Calculated properties

r2SCAN run on Hf4SiGe3 (Pm) finished: average bond length from Ge to its 9 closest atoms = 2.754 Å, average bond length from Si to its 9 closest atoms = 2.720 Å